First-principles data

r2SCAN, against HSE06's band edges predicts that a nitrogen substitutional on oxygen (NO) in orthorhombic Li<sub>4</sub>Ba<sub>6</sub>Sr<sub>6</sub>Ag<sub>2</sub>Sc<sub>6</sub>Hf<sub>3</sub>O<sub>24</sub>Te<sub>6</sub> (space group No. 22) has a distance of the deepest charge transition level from the closer band edge of 0.47 eV and a dopant acceptor level above the VBM of 0.47 eV. r2SCAN, against HSE06's band edges predicts that hydrogen in an interstitial position (H<sub>i</sub>) in tetragonal dicopper selenide (Cu<sub>2</sub>Se) (space group No. 96) has a distance of the deepest charge transition level from the closer band edge of 0.32 eV. a hydrogen-like model (on r2SCAN+rVV10's band mass) gives hydrogen in an interstitial position (H<sub>i</sub>) in orthorhombic CaAg<sub>2</sub>SiSe<sub>4</sub> (space group No. 23) (remark: a hydrogen-like estimate) a distance of the deepest charge transition level from the closer band edge of 0.02 eV and an acceptor CTL w.r.t. VBM of 0.02 eV. r2SCAN, against HSE06's band edges predicts that an arsenic substitutional on selenium (AsSe) in monoclinic Cu<sub>2</sub>ZnSiSe<sub>3</sub>S (space group No. 8) has a distance of the deepest charge transition level from the closer band edge of 0.21 eV and a dopant acceptor level above the VBM of 0.21 eV.